Q: What does HSE06, intrinsic part, bands filled at 300 K give for Mg8Ag (I4/mmm) (remark: two meshes differ by 20)?
A: The spin Hall conductivity in HSE06 with the spin along its own flow is 9 ħ/e S/cm.